Relaxed structures from a DFT study of the reaction N2O* → NO* + N* on Ir(111) precovered with 1.9 (MeCp) per nm²

They can include metastable forms and reference structures, such as a clean host or a free molecule. Learned potentials proposed many of the starting structures, and made any amorphous part.

A slab (C18H21Ir150), relaxed in rev-vdW-DF2 with the first 100 atoms held:
189
Lattice="13.643 0 0 -6.8215 11.8152 0 0 0 27.5" pbc="T T F"
Ir 1.364 0.788 6
Ir 4.093 0.788 6
Ir 6.821 0.788 6
Ir 9.55 0.788 6
Ir 12.279 0.788 6
Ir 0 3.151 6
Ir 2.729 3.151 6
Ir 5.457 3.151 6
Ir 8.186 3.151 6
Ir 10.914 3.151 6
Ir -1.364 5.514 6
Ir 1.364 5.514 6
Ir 4.093 5.514 6
Ir 6.822 5.514 6
Ir 9.55 5.514 6
Ir -2.729 7.877 6
Ir 0 7.877 6
Ir 2.729 7.877 6
Ir 5.457 7.877 6
Ir 8.186 7.877 6
Ir -4.093 10.24 6
Ir -1.364 10.24 6
Ir 1.364 10.24 6
Ir 4.093 10.24 6
Ir 6.822 10.24 6
Ir 0 0 8.228
Ir 2.729 0 8.228
Ir 5.457 0 8.228
Ir 8.186 0 8.228
Ir 10.914 0 8.228
Ir -1.364 2.363 8.228
Ir 1.364 2.363 8.228
Ir 4.093 2.363 8.228
Ir 6.822 2.363 8.228
Ir 9.55 2.363 8.228
Ir -2.729 4.726 8.228
Ir 0 4.726 8.228
Ir 2.729 4.726 8.228
Ir 5.457 4.726 8.228
Ir 8.186 4.726 8.228
Ir -4.093 7.089 8.228
Ir -1.364 7.089 8.228
Ir 1.364 7.089 8.228
Ir 4.093 7.089 8.228
Ir 6.821 7.089 8.228
Ir -5.457 9.452 8.228
Ir -2.729 9.452 8.228
Ir 0 9.452 8.228
Ir 2.729 9.452 8.228
Ir 5.457 9.452 8.228
Ir 0 1.575 10.456
Ir 2.729 1.575 10.456
Ir 5.457 1.575 10.456
Ir 8.186 1.575 10.456
Ir 10.914 1.575 10.456
Ir -1.364 3.938 10.456
Ir 1.364 3.938 10.456
Ir 4.093 3.938 10.456
Ir 6.822 3.938 10.456
Ir 9.55 3.938 10.456
Ir -2.729 6.301 10.456
Ir 0 6.301 10.456
Ir 2.729 6.301 10.456
Ir 5.457 6.301 10.456
Ir 8.186 6.301 10.456
Ir -4.093 8.665 10.456
Ir -1.364 8.665 10.456
Ir 1.364 8.665 10.456
Ir 4.093 8.665 10.456
Ir 6.821 8.665 10.456
Ir -5.457 11.027 10.456
Ir -2.729 11.027 10.456
Ir 0 11.027 10.456
Ir 2.729 11.027 10.456
Ir 5.457 11.027 10.456
Ir 1.364 0.788 12.684
Ir 4.093 0.788 12.684
Ir 6.821 0.788 12.684
Ir 9.55 0.788 12.684
Ir 12.279 0.788 12.684
Ir 0 3.151 12.684
Ir 2.729 3.151 12.684
Ir 5.457 3.151 12.684
Ir 8.186 3.151 12.684
Ir 10.914 3.151 12.684
Ir -1.364 5.514 12.684
Ir 1.364 5.514 12.684
Ir 4.093 5.514 12.684
Ir 6.822 5.514 12.684
Ir 9.55 5.514 12.684
Ir -2.729 7.877 12.684
Ir 0 7.877 12.684
Ir 2.729 7.877 12.684
Ir 5.457 7.877 12.684
Ir 8.186 7.877 12.684
Ir -4.093 10.24 12.684
Ir -1.364 10.24 12.684
Ir 1.364 10.24 12.684
Ir 4.093 10.24 12.684
Ir 6.822 10.24 12.684
Ir 10.907 0.013 14.919
Ir 13.637 0.002 14.896
Ir 1.354 2.36 14.896
Ir 4.093 2.363 14.889
Ir 6.827 2.362 14.892
Ir 9.57 2.351 14.913
Ir 12.275 2.365 14.911
Ir -2.716 4.718 14.908
Ir -0.018 4.725 14.921
Ir 2.726 4.73 14.89
Ir 5.461 4.735 14.896
Ir 8.193 4.743 14.92
Ir -1.362 7.102 14.908
Ir 1.364 7.111 14.912
Ir 4.1 7.094 14.896
Ir 6.826 7.09 14.911
Ir 9.538 7.082 14.908
Ir -2.719 9.437 14.922
Ir 0 9.448 14.911
Ir 2.72 9.439 14.918
Ir 8.168 9.441 14.912
Ir 5.473 9.452 14.92
Ir -4.095 11.811 14.89
Ir -1.356 11.808 14.897
Ir 1.369 11.805 14.896
Ir 0.031 1.566 17.134
Ir 2.74 1.573 17.074
Ir 5.452 1.587 17.075
Ir 8.165 1.575 17.064
Ir 4.081 3.928 17.079
Ir 6.817 3.895 17.052
Ir 9.533 3.946 17.05
Ir 1.402 3.957 17.05
Ir -2.731 6.301 17.062
Ir 0 6.287 17.055
Ir 2.741 6.285 17.06
Ir 5.433 6.278 17.132
Ir -4.08 8.674 17.052
Ir 4.08 8.668 17.057
Ir -5.449 11.05 17.063
Ir 2.738 11.034 17.062
Ir 5.46 11.017 17.058
Ir -2.761 11.053 17.05
Ir -0.007 11.06 17.132
Ir 10.891 1.558 17.303
Ir -1.36 3.958 17.284
Ir 8.198 6.286 17.285
Ir -1.386 8.66 17.281
Ir 1.392 8.657 17.305
Ir 6.813 8.695 17.301
C -0.436 1.854 19.184
C 5.912 6.538 19.183
C -0.025 10.515 19.184
C 11.839 1.264 19.279
C -0.654 3.332 19.27
C -2.064 3.607 19.327
C 7.301 5.988 19.271
C 8.244 7.072 19.327
C 6.085 8.018 19.277
C -0.728 8.229 19.326
C -1.196 9.587 19.268
C 1.17 9.626 19.281
C 10.841 2.302 19.37
C 0.771 8.244 19.371
C 7.482 8.363 19.368
H 11.68 0.26 19.681
H 0.115 3.995 19.672
H 7.49 4.991 19.673
H 5.296 8.658 19.679
H -2.155 9.92 19.67
H 2.118 9.991 19.683
H 0.355 1.42 19.808
H -2.495 4.502 19.783
H 5.141 6.071 19.809
H 9.234 6.998 19.783
H -1.287 7.408 19.781
H -0.047 11.417 19.808
H 8.811 2.886 19.861
H 1.28 6.192 19.859
H -4.641 9.832 19.856
H 9.155 1.159 20.086
H 2.604 7.354 20.086
H 7.333 10.394 20.085
C 9.581 2.168 20.181
C 1.517 7.218 20.181
C 7.997 9.522 20.178
H 9.809 2.353 21.247
H 1.242 7.322 21.247
H 8.046 9.231 21.244
